Computed values

When Ba4F2Hf3O9 in P4/nmm is calculated with r2SCAN+rVV10, the minimum VB1–VB2 splitting over states near the VBM is 0.00 eV, the smallest principal effective mass of holes is 1.20 mₑ, the depth of the highest opposite-spin valence state below the valence band maximum is 0.00 eV and the VB1–VB2 splitting at the VBM is 0.00 eV.
When Ba3ClF5Hf2K2O5 in P4mm is calculated with r2SCAN+rVV10, the minimum VB1–VB2 splitting over states near the VBM is 0.27 eV, the smallest principal effective mass of holes is 1.22 mₑ, the depth of the highest opposite-spin valence state below the valence band maximum is 0.00 eV and the VB1–VB2 splitting at the VBM is 0.27 eV.